Simulation summary

Formula; Symmetry; Case; Theory; Remark; Result
Sc5ZrN6; C2/m; (010) surface, 14.3 Å film; HSE06; -; electronic DOS in a window of about ±0.2 eV centered on the Fermi energy 0.137 states/eV per atom
Sc2RuZn4; P4/nmm; (100) surface, 6.7 Å film; PBEsol; -; electronic DOS in a window of about ±0.2 eV centered on the Fermi energy 0.477 states/eV per atom
Ta2W3Mo2; -; (10-11) film, about 11 Å thick (on the ordered crystal's own axes), with Ti for the outermost Ta; PBEsol; -; electronic DOS in a window of about ±0.2 eV centered on the Fermi energy 0.781 states/eV per atom
ScAuIn; P-6m2; (11-20) surface, 9.3 Å film; HSE06; -; electronic DOS in a window of about ±0.2 eV centered on the Fermi energy 0.632 states/eV per atom
Ni2Sn3; -; thin film exposing the (0001) face, thickness of about 12 Å, with substitution of the outermost Sn by Al; MGGAC; doubtful; electronic DOS in a window of about ±0.2 eV centered on the Fermi energy 0.440 states/eV per atom
Ta4MoCr; #123; (1 1 0) slab, 11.2-Å-thick slab; r2SCAN; -; electronic DOS in a window of about ±0.2 eV centered on the Fermi energy 0.866 states/eV per atom
SiSn; #199; (0 0 1) slab, hydrogen-terminated film, 14.3 Å thick; LDA; -; electronic DOS in a window of about ±0.2 eV centered on the Fermi energy 0.178 states/eV per atom
MgYZn; #189; -; HSE06; -; electronic DOS in a window of about ±0.2 eV centered on the Fermi energy 0.548 states/eV per atom
YMn2PN; #63; -; PBEsol; doubtful: it relaxed to a cell whose proportions differ from the given one's by over 8%; "electronic DOS in a window of about ±0.2 eV centered on the Fermi energy 0.745 states/eV per atom; DOS spin polarization near E_F -27.07 %; Hill shear modulus 95.95 GPa; VRH Young's modulus 250.0 GPa; maximum atom-resolved spin moment 0.500 μB; Poisson's ratio (Voigt–Reuss–Hill average) 0.303"
MoCo2; #63; (0 0 1) slab, 8.2-Å-thick slab; PBEsol; -; "electronic DOS in a window of about ±0.2 eV centered on the Fermi energy 1.292 states/eV per atom; DOS spin polarization near E_F -19.20 %; maximum atom-resolved spin moment 0.959 μB"
YFe4Sn6; #121; (0 0 1) slab, 14.1-Å-thick slab; PBEsol; doubtful; "electronic DOS in a window of about ±0.2 eV centered on the Fermi energy 0.763 states/eV per atom; DOS spin polarization near E_F -14.28 %; maximum atom-resolved spin moment 1.880 μB"
LaIn; -; thin film exposing the (110) face, thickness of about 14 Å, with substitution of the outermost In by Ag; LDA; -; electronic DOS in a window of about ±0.2 eV centered on the Fermi energy 0.783 states/eV per atom